Calculations on La on Hf's site in HfO2 (space group Pca21) (net spin 2 μB at charge +1 and 1 μB at charge 0, in a metastable form at charge 0) with DFT-HSE06 (remark: the same atoms are lower as another defect; such energies were too low in their lab check) yield a vertical transition energy for radiative electron capture, initial charge state +1 of 4.08 eV and a vertical optical ionization energy, hole to the valence band, initial charge state +1 of 2.01 eV.